* Cl_O defect in melt-quenched amorphous InGaZnO4 (quench rate: 3 K/ps), O site coordinated by one Ga (1.85 Å), one Zn (1.96 Å) and two In (2.16, 2.38 Å) in the pristine host: HSE06 (remark: a learned potential made the glass; not checked against measurements; one site in one model) (+/-) level's depth below the conduction band minimum -0.75 eV